First-principles data

[DFT (r2SCAN)] Ru₂Zn₆Ga in C2/m: N(E_F) = 0.29 per eV per atom
[DFT (r2SCAN)] HoPdIn in P-62m: N(E_F) = 0.75 per eV per atom
[DFT (r2SCAN)] SrCd in Pm-3m: N(E_F) = 0.69 per eV per atom
[DFT (r2SCAN)] HfNiCu in Cmmm: N(E_F) = 0.34 per eV per atom
[DFT (r2SCAN)] La3Ir2Ge4 in C2/m: N(E_F) = 0.40 per eV per atom
[r²SCAN+rVV10] Sc₃BiSb₂ in C2/c: N(E_F) = 0.15 per eV per atom
[DFT (r2SCAN)] FePt₄Ag in P4/mmm: N(E_F) = 0.59 per eV per atom
[r²SCAN+rVV10] Y₂SnAs in R-3m: N(E_F) = 0.32 per eV per atom
[DFT (r2SCAN)] LaHfNi10 in Pmmm: N(E_F) = 0.71 per eV per atom
[DFT (r2SCAN)] CaIrZnIn in C2/m: N(E_F) = 0.51 per eV per atom
[DFT (r2SCAN)] HfPd₂Zn in P4/mmm: N(E_F) = 0.55 per eV per atom
[DFT (r2SCAN)] YScPt₂ in P2₁/m: N(E_F) = 0.54 per eV per atom
[DFT (r2SCAN)] Ca₂InAl in Fm-3m: N(E_F) = 0.44 per eV per atom
[DFT (r2SCAN)] Sr2Ca5Sn3N2 in Cmmm: N(E_F) = 0.10 per eV per atom
[DFT (r2SCAN)] Pd₆Au₃Zn in P2₁/m: N(E_F) = 0.67 per eV per atom
[DFT (r2SCAN)] Ba₂Al₃Si₂ in C2/m: N(E_F) = 0.35 per eV per atom